Relaxed structures from a DFT study of Cu on Ga's site at the Ga core of the Frank partial of vacancy type in GaAs (F-43m)

They can include metastable forms and reference structures, such as a clean host or a free molecule. Learned potentials proposed many of the starting structures, and made any amorphous part.

The defect in the dipole's cell (As308CuGa307), relaxed in r2SCAN:
616
Lattice="21.3215 -21.2769 -1.8854 20.0624 21.2769 1.9412 0 0 16.0337" pbc="T T T"
Ga 26.29 -11.029 0.029
As 26.294 -8.564 0.033
Ga 28.538 -7.561 0.008
As 33.057 -7.416 0.033
Ga 7.865 -6.647 0.044
As 28.473 -5.119 0.023
Ga 24.004 -4.55 0.041
As 7.915 -4.176 0.032
Ga 30.509 -3.734 0.034
As 35.278 -3.719 0.05
Ga 10.278 -3.621 -0.031
Ga 3.356 -2.961 0.031
As 24.131 -2.12 0.038
Ga 26.401 -1.235 0.024
As 3.501 -0.475 0.043
As 37.725 -0.355 0.049
As 19.11 -18.343 0.092
Ga 21.496 -17.58 0.094
As 21.585 -15.117 0.073
Ga 23.942 -14.336 0.06
Ga 16.941 -14.109 0.077
As 23.971 -11.871 0.05
As 16.996 -11.643 0.071
Ga 19.341 -10.953 0.065
Ga 12.427 -10.411 0.078
As 19.374 -8.503 0.063
As 12.443 -7.955 0.09
Ga 21.695 -7.759 0.053
Ga 14.81 -7.393 0.059
Ga 35.273 -6.241 0.052
As 21.703 -5.313 0.053
As 14.844 -4.961 0.061
Ga 17.188 -4.328 0.067
Ga 37.643 -2.849 0.055
As 17.245 -1.909 0.089
Cu 29.109 -1.581 0.055
Ga 19.56 -1.175 0.069
Ga 12.703 -0.594 0.095
Ga 14.954 2.122 0.217
As 12.599 1.74 0.87
Ga 9.47 7.576 1.786
As 7.36 6.186 1.939
As 14.09 7.666 1.924
As 9.531 10.04 1.877
Ga 11.676 11.359 1.913
Ga 27.459 -14.288 2.034
As 27.471 -11.783 2.04
Ga 29.679 -10.61 2.01
As 29.744 -8.137 2.029
Ga 25.138 -7.783 2.044
Ga 31.848 -6.733 2.019
As 31.848 -4.164 2.024
As 4.507 -3.841 2.033
Ga 6.895 -3.171 2.034
Ga 34.065 -2.885 2.043
Ga 23.005 -1.257 2.042
As 7.176 -0.656 2.024
As 34.084 -0.289 2.043
Ga 4.817 0.315 2.022
Ga 31.853 0.956 1.97
As 22.999 1.17 2.042
Ga 25.312 1.937 2.026
As 4.97 2.817 2.011
As 32.153 3.447 2.014
Ga 7.376 3.606 2.018
Ga 34.534 4.016 2.023
As 25.311 4.345 2.023
As 18.538 4.523 2.044
Ga 27.664 4.892 2.013
Ga 20.828 5.298 2.027
As 34.647 6.505 2.013
As 27.73 7.332 2.002
As 20.847 7.738 1.993
Ga 30.104 7.852 2.008
Ga 23.162 8.472 1.997
Ga 16.338 8.588 1.963
As 30.123 10.31 2
As 23.189 10.916 1.983
As 16.307 11.03 1.95
Ga 25.53 11.593 1.989
Ga 18.615 11.865 1.965
As 25.564 14.042 1.978
As 18.638 14.321 1.956
Ga 20.979 15.101 1.967
As 21.047 17.561 1.959
As 22.683 -18.409 2.103
Ga 17.939 -17.494 2.094
As 25.119 -15.148 2.067
As 18.061 -15.016 2.081
Ga 20.421 -14.282 2.078
As 20.474 -11.819 2.068
As 13.544 -11.343 2.071
Ga 22.809 -11.052 2.057
Ga 15.895 -10.721 2.074
As 22.83 -8.596 2.055
As 15.918 -8.27 2.075
As 8.958 -7.574 2.056
Ga 18.265 -7.625 2.068
Ga 11.307 -6.969 2.064
As 25.12 -5.338 2.051
As 18.29 -5.187 2.071
As 11.323 -4.484 2.07
Ga 20.604 -4.456 2.06
Ga 27.362 -4.403 2.066
Ga 13.73 -4.115 2.067
As 20.694 -2.02 2.059
As 27.712 -1.999 2.073
As 13.706 -1.719 2.075
Ga 16.082 -1.074 2.08
Ga 38.961 0.454 2.052
As 16.256 1.319 2.092
Ga 18.525 2.093 2.062
Ga 13.992 5.271 2.127
As 11.568 4.753 2.537
As 12.745 1.502 3.385
As 10.848 6.892 3.662
Ga 12.893 8.294 3.905
As 12.886 10.731 3.92
As 15.146 14.259 3.941
As 17.505 17.599 3.948
As 19.977 20.874 3.95
Ga 26.273 -11.043 4.048
As 12.446 -7.942 4.045
Ga 28.508 -7.583 4.041
As 33.055 -7.421 4.02
As 28.504 -5.19 4.048
As 35.277 -3.724 4.042
Ga 3.357 -2.965 4.03
Ga 29.517 -1.684 3.967
As 3.507 -0.48 4.001
Ga 1.169 0.394 3.997
As 30.542 0.494 4.019
Ga 35.372 0.516 4.038
As 26.402 1.141 4.049
Ga 21.867 2.012 4.047
Ga 15.041 2.117 4.028
As 8.555 2.612 4.046
As 35.62 3.045 4.033
Ga 3.751 3.65 3.996
As 21.919 4.446 4.036
Ga 31.127 4.46 4.031
Ga 24.228 5.182 4.041
Ga 17.432 5.348 4.046
As 31.211 6.922 4.016
Ga 33.572 7.472 4.019
As 24.274 7.612 4.002
As 17.439 7.782 3.987
Ga 26.616 8.256 3.986
Ga 19.737 8.583 3.999
As 26.644 10.694 3.986
As 19.749 11.032 3.976
Ga 29.016 11.241 4.001
Ga 15.131 11.781 3.951
Ga 22.077 11.791 3.985
As 22.121 14.248 3.974
Ga 24.475 14.961 3.984
Ga 17.468 15.131 3.956
Ga 19.875 18.398 3.958
As 19.11 -18.346 4.102
Ga 21.496 -17.586 4.107
As 21.581 -15.122 4.085
Ga 23.936 -14.345 4.075
Ga 16.942 -14.112 4.083
As 23.959 -11.88 4.064
As 16.998 -11.646 4.076
Ga 19.343 -10.954 4.073
Ga 12.435 -10.398 4.06
As 26.278 -8.585 4.05
As 19.374 -8.504 4.071
Ga 21.696 -7.76 4.062
Ga 14.81 -7.373 4.085
Ga 7.858 -6.644 4.06
Ga 35.272 -6.246 4.051
As 21.7 -5.315 4.065
As 14.835 -4.935 4.094
Ga 23.998 -4.548 4.06
Ga 17.185 -4.324 4.077
As 7.9 -4.169 4.064
Ga 30.544 -3.851 4.065
Ga 37.64 -2.848 4.061
As 24.093 -2.116 4.059
As 17.246 -1.905 4.065
Ga 19.561 -1.168 4.053
Ga 26.356 -1.239 4.061
Ga 12.707 -0.785 4.134
As 37.72 -0.353 4.055
Ga 8.249 0.109 4.148
As 19.565 1.263 4.091
As 28.738 4.106 4.052
As 15.169 4.511 4.087
Ga 10.268 -3.645 4.176
Ga 11.027 3.096 4.25
As 10.353 -1.226 4.816
Ga 28.621 1.811 4.799
Ga 9.556 7.335 5.785
As 9.595 9.891 5.828
As 7.348 6.149 5.9
As 13.991 7.536 5.937
Ga 11.672 11.344 5.912
Ga 27.493 -14.313 6.048
As 27.489 -11.807 6.038
Ga 29.716 -10.667 5.959
As 29.778 -8.19 6.008
Ga 31.888 -6.767 6.039
As 4.47 -3.858 6.043
As 34.132 -0.335 6.046
Ga 4.669 0.335 6.031
Ga 31.93 0.86 6.027
Ga 25.226 1.907 6.042
As 4.954 2.819 6
As 32.154 3.401 6.028
Ga 7.376 3.599 6.018
Ga 34.525 4.015 6.035
As 25.343 4.335 6.032
Ga 27.674 5.051 6.033
Ga 20.812 5.287 6.042
As 34.648 6.503 6.026
As 27.712 7.448 6.016
As 20.859 7.73 6
Ga 30.108 7.872 6.015
Ga 16.25 8.521 5.98
Ga 23.172 8.473 6.005
As 30.132 10.327 6.008
As 23.19 10.915 5.991
As 16.281 10.984 5.961
Ga 25.535 11.572 5.998
Ga 18.593 11.842 5.976
As 25.563 14.028 5.991
As 18.627 14.305 5.964
Ga 20.971 15.092 5.973
As 21.045 17.555 5.963
As 22.694 -18.409 6.115
Ga 17.937 -17.493 6.102
As 25.137 -15.151 6.076
As 18.059 -15.013 6.09
Ga 20.418 -14.28 6.086
As 20.474 -11.816 6.078
As 13.534 -11.322 6.078
Ga 22.808 -11.046 6.068
Ga 15.894 -10.734 6.08
As 22.835 -8.588 6.066
As 15.919 -8.289 6.077
Ga 25.143 -7.765 6.055
As 8.972 -7.581 6.062
Ga 18.262 -7.63 6.076
Ga 11.356 -7.096 6.077
As 25.148 -5.315 6.057
As 18.283 -5.195 6.078
As 11.409 -4.667 6.084
Ga 20.595 -4.462 6.069
Ga 27.405 -4.377 6.051
As 31.891 -4.258 6.052
Ga 13.743 -4.011 6.1
Ga 6.836 -3.172 6.065
Ga 34.076 -2.94 6.054
As 20.652 -2.028 6.069
As 27.742 -1.952 6.054
As 13.854 -1.566 6.141
Ga 22.962 -1.262 6.059
Ga 16.203 -1.029 6.086
As 6.926 -0.641 6.084
Ga 38.968 0.45 6.06
As 22.945 1.164 6.052
As 16.056 1.374 6.135
Ga 18.391 2.109 6.08
As 18.509 4.536 6.071
Ga 13.896 5.085 6.072
As 12.11 3.438 6.383
As 10.383 -1.19 7.343
Ga 28.616 1.817 7.273
As 10.704 6.869 7.841
Ga 12.823 8.219 7.93
As 12.863 10.687 7.925
As 15.136 14.251 7.946
Ga 26.286 -11.043 8.046
As 26.29 -8.586 8.05
Ga 28.537 -7.616 8.025
As 33.069 -7.446 8.048
As 28.514 -5.21 8.039
As 7.915 -4.176 8.049
Ga 10.278 -3.621 7.986
Ga 3.355 -2.962 8.048
Ga 26.357 -1.233 8.041
Ga 8.336 0.205 7.963
Ga 1.167 0.395 8.035
As 30.538 0.489 8.033
As 26.4 1.147 8.037
As 8.587 2.821 8.045
As 35.62 3.041 8.038
Ga 3.77 3.649 8.005
As 28.737 4.11 8.019
As 21.923 4.447 8.043
Ga 31.126 4.468 8.02
Ga 24.229 5.184 8.02
As 31.211 6.928 8.019
Ga 33.569 7.488 8.024
As 24.271 7.614 8.016
As 17.445 7.782 7.983
Ga 26.613 8.26 8.04
Ga 19.743 8.58 7.994
As 26.64 10.694 8.016
As 19.748 11.028 7.982
Ga 29.012 11.238 8.011
Ga 15.107 11.766 7.954
Ga 22.075 11.786 7.992
As 22.111 14.241 7.982
Ga 24.462 14.948 7.99
Ga 17.461 15.128 7.962
As 17.505 17.599 7.954
Ga 19.88 18.4 7.965
As 20.001 20.877 7.957
As 19.109 -18.345 8.107
Ga 21.495 -17.582 8.11
As 21.583 -15.119 8.089
Ga 23.939 -14.34 8.077
Ga 16.944 -14.106 8.094
As 23.968 -11.877 8.067
As 16.998 -11.641 8.088
Ga 19.343 -10.952 8.082
Ga 12.427 -10.41 8.095
As 19.374 -8.502 8.08
As 12.443 -7.954 8.107
Ga 21.695 -7.757 8.07
Ga 14.81 -7.393 8.076
Ga 7.865 -6.648 8.061
Ga 35.275 -6.255 8.068
As 21.703 -5.312 8.07
As 14.841 -4.961 8.078
Ga 24.003 -4.546 8.059
Ga 17.185 -4.328 8.084
Ga 30.549 -3.869 8.052
As 35.284 -3.732 8.065
Ga 37.643 -2.851 8.071
As 24.093 -2.113 8.056
As 17.239 -1.908 8.106
Ga 29.526 -1.698 8.06
Ga 19.552 -1.172 8.085
Ga 12.704 -0.593 8.112
As 3.502 -0.476 8.059
As 37.717 -0.356 8.064
Ga 35.367 0.512 8.058
As 19.568 1.258 8.055
Ga 21.868 2.013 8.059
As 15.109 4.53 8.118
Ga 17.388 5.351 8.081
Ga 14.954 2.124 8.235
Ga 10.73 4.356 8.159
As 12.599 1.74 8.889
Ga 9.471 7.569 9.803
As 14.083 7.675 9.941
As 9.534 10.027 9.893
Ga 11.681 11.343 9.928
Ga 29.686 -10.624 10.031
As 29.765 -8.162 10.045
Ga 27.407 -4.385 10.039
As 31.895 -4.266 10.05
As 4.506 -3.841 10.05
As 27.722 -1.957 10.044
As 7.176 -0.656 10.04
Ga 4.817 0.314 10.038
Ga 31.879 0.979 10.041
As 4.97 2.816 10.027
As 32.158 3.463 10.04
Ga 7.376 3.604 10.034
Ga 34.541 4.025 10.039
As 25.304 4.351 10.044
Ga 27.652 4.907 10.05
Ga 20.828 5.299 10.047
As 7.36 6.182 9.955
As 34.65 6.511 10.03
As 27.728 7.343 10.029
As 20.846 7.738 10.012
Ga 30.105 7.851 10.028
Ga 23.162 8.472 10.018
Ga 16.334 8.59 9.98
As 30.123 10.31 10.018
As 23.188 10.916 10.002
As 16.301 11.032 9.967
Ga 25.53 11.59 10.012
Ga 18.61 11.865 9.982
As 25.564 14.04 9.998
As 18.633 14.321 9.972
Ga 20.976 15.1 9.984
As 21.045 17.56 9.976
As 22.682 -18.41 10.119
Ga 17.94 -17.493 10.11
As 25.119 -15.15 10.084
As 18.062 -15.015 10.098
Ga 20.423 -14.28 10.095
Ga 27.46 -14.292 10.052
As 20.477 -11.817 10.085
As 27.474 -11.79 10.056
As 13.543 -11.345 10.088
Ga 22.812 -11.048 10.073
Ga 15.894 -10.722 10.091
As 22.837 -8.59 10.07
As 15.917 -8.271 10.091
Ga 25.146 -7.77 10.054
As 8.957 -7.575 10.073
Ga 18.263 -7.625 10.084
Ga 11.306 -6.969 10.082
Ga 31.891 -6.772 10.056
As 25.148 -5.32 10.057
As 18.287 -5.188 10.087
As 11.322 -4.484 10.087
Ga 20.599 -4.456 10.074
Ga 13.73 -4.115 10.085
Ga 6.895 -3.171 10.051
Ga 34.063 -2.925 10.062
As 20.679 -2.02 10.077
As 13.705 -1.719 10.093
Ga 22.983 -1.252 10.061
Ga 16.082 -1.072 10.1
As 34.078 -0.306 10.054
Ga 38.961 0.452 10.065
As 22.994 1.175 10.064
As 16.256 1.32 10.111
Ga 25.306 1.945 10.059
Ga 18.525 2.094 10.082
As 18.538 4.524 10.062
Ga 13.99 5.278 10.143
As 11.568 4.753 10.554
As 12.744 1.501 11.404
As 10.847 6.891 11.682
Ga 12.89 8.297 11.929
As 12.88 10.735 11.949
Ga 28.508 -7.585 12.033
As 28.503 -5.193 12.046
Ga 30.547 -3.86 12.033
Ga 3.356 -2.964 12.046
As 3.506 -0.479 12.017
Ga 1.168 0.394 12.012
Ga 35.378 0.517 12.045
Ga 15.04 2.119 12.045
As 35.622 3.046 12.047
Ga 3.75 3.649 12.013
As 31.21 6.92 12.037
Ga 33.572 7.471 12.038
As 24.274 7.612 12.023
As 17.436 7.783 12.004
Ga 26.62 8.248 12.019
Ga 19.735 8.584 12.016
As 26.645 10.688 12.011
As 19.747 11.033 11.993
Ga 29.016 11.24 12.019
Ga 15.127 11.78 11.972
Ga 22.075 11.791 12.002
As 22.119 14.248 11.99
As 15.142 14.256 11.965
Ga 24.474 14.961 12.001
Ga 17.465 15.129 11.975
As 17.504 17.598 11.966
Ga 19.874 18.397 11.975
As 19.977 20.873 11.964
As 19.11 -18.345 12.118
Ga 21.496 -17.586 12.123
As 21.581 -15.122 12.102
Ga 23.936 -14.345 12.091
Ga 16.94 -14.114 12.1
As 23.959 -11.88 12.08
As 16.996 -11.648 12.092
Ga 19.342 -10.955 12.089
Ga 26.273 -11.044 12.06
Ga 12.433 -10.401 12.078
As 26.278 -8.586 12.06
As 19.374 -8.505 12.086
As 12.445 -7.945 12.063
Ga 21.696 -7.761 12.075
Ga 14.808 -7.374 12.102
As 33.056 -7.423 12.081
Ga 7.858 -6.643 12.077
Ga 35.272 -6.248 12.08
As 21.699 -5.316 12.075
As 14.834 -4.936 12.111
Ga 23.997 -4.549 12.055
Ga 17.184 -4.325 12.094
As 7.9 -4.169 12.081
As 35.278 -3.726 12.071
Ga 37.641 -2.849 12.081
As 24.091 -2.117 12.063
As 17.245 -1.905 12.085
Ga 29.521 -1.694 12.088
Ga 19.56 -1.168 12.077
Ga 26.355 -1.244 12.059
As 37.724 -0.354 12.067
As 30.562 0.475 12.055
As 26.414 1.139 12.068
As 19.565 1.262 12.111
Ga 21.868 2.011 12.072
As 8.554 2.612 12.063
As 28.743 4.084 12.072
As 21.918 4.446 12.058
As 15.166 4.514 12.103
Ga 31.128 4.458 12.064
Ga 24.227 5.182 12.065
Ga 17.431 5.349 12.064
Ga 10.267 -3.646 12.194
Ga 12.707 -0.785 12.152
Ga 8.249 0.109 12.165
Ga 11.026 3.096 12.268
As 10.352 -1.226 12.833
Ga 28.641 1.79 12.836
Ga 9.556 7.335 13.808
As 7.348 6.149 13.919
As 9.595 9.891 13.856
Ga 29.709 -10.654 13.981
As 29.758 -8.165 14.025
Ga 27.363 -4.393 14.024
As 27.735 -1.992 14.019
Ga 4.668 0.336 14.048
As 4.953 2.819 14.017
Ga 7.376 3.599 14.036
As 34.646 6.498 14.043
As 27.719 7.411 14.043
As 13.99 7.537 13.958
As 20.857 7.73 14.017
Ga 30.107 7.868 14.034
Ga 16.249 8.521 13.999
Ga 23.171 8.473 14.023
As 30.129 10.323 14.025
As 23.189 10.915 14.008
As 16.28 10.985 13.981
Ga 11.673 11.342 13.955
Ga 25.535 11.573 14.016
Ga 18.592 11.843 13.993
As 25.562 14.029 14.008
As 18.626 14.305 13.982
Ga 20.97 15.093 13.99
As 21.045 17.555 13.98
As 22.694 -18.407 14.132
Ga 17.937 -17.492 14.119
As 25.137 -15.148 14.093
As 18.058 -15.014 14.107
Ga 20.417 -14.281 14.103
Ga 27.493 -14.309 14.066
As 20.472 -11.818 14.095
As 27.486 -11.8 14.054
As 13.533 -11.326 14.095
Ga 22.805 -11.049 14.084
Ga 15.892 -10.736 14.096
As 22.829 -8.594 14.08
As 15.919 -8.29 14.094
Ga 25.136 -7.777 14.065
As 8.972 -7.582 14.079
Ga 18.262 -7.631 14.092
Ga 11.356 -7.097 14.094
Ga 31.849 -6.732 14.077
As 25.122 -5.333 14.062
As 18.285 -5.195 14.094
As 11.409 -4.668 14.101
Ga 20.598 -4.462 14.082
As 31.849 -4.162 14.079
Ga 13.743 -4.012 14.118
As 4.47 -3.856 14.059
Ga 6.836 -3.172 14.082
Ga 34.082 -2.906 14.073
As 20.665 -2.029 14.088
Ga 22.981 -1.269 14.076
Ga 16.203 -1.03 14.105
As 6.926 -0.64 14.101
As 34.158 -0.322 14.058
Ga 38.969 0.452 14.075
Ga 31.939 0.834 14.078
As 22.956 1.158 14.071
Ga 25.239 1.9 14.061
Ga 18.39 2.109 14.098
As 32.154 3.385 14.055
Ga 34.522 4.008 14.052
As 25.347 4.328 14.051
As 18.507 4.535 14.088
Ga 27.69 5.003 14.07
Ga 13.895 5.086 14.091
Ga 20.81 5.288 14.061
As 13.855 -1.567 14.159
As 16.055 1.373 14.151
As 12.108 3.44 14.4
Ga 28.713 1.686 15.319
As 10.383 -1.19 15.36
As 10.705 6.869 15.862
Ga 8.335 0.204 15.981
As 30.605 0.21 16.036
As 26.427 1.142 16.047
Ga 3.771 3.651 16.022
As 28.761 4.022 16.046
Ga 31.132 4.464 16.037
Ga 24.231 5.179 16.036
As 31.208 6.923 16.036
Ga 33.567 7.482 16.041
As 24.272 7.61 16.032
As 17.446 7.781 15.999
Ga 12.825 8.216 15.955
Ga 19.742 8.581 16.01
As 12.869 10.683 15.956
As 26.64 10.69 16.03
As 19.749 11.029 15.998
Ga 29.01 11.238 16.028
Ga 15.11 11.767 15.976
Ga 22.075 11.787 16.008
As 22.111 14.242 15.998
As 15.139 14.252 15.972
Ga 24.462 14.95 16.005
Ga 17.464 15.129 15.982
As 17.507 17.6 15.973
Ga 19.881 18.401 15.982
As 20.002 20.878 15.973
Ga 1.166 0.396 16.053
Ga 35.378 0.514 16.079
As 19.571 1.256 16.07
Ga 21.871 2.009 16.073
As 8.586 2.821 16.063
As 35.622 3.041 16.056
As 21.925 4.443 16.059
As 15.109 4.527 16.134
Ga 17.387 5.351 16.097
Ga 26.615 8.254 16.052
Ga 10.729 4.358 16.178
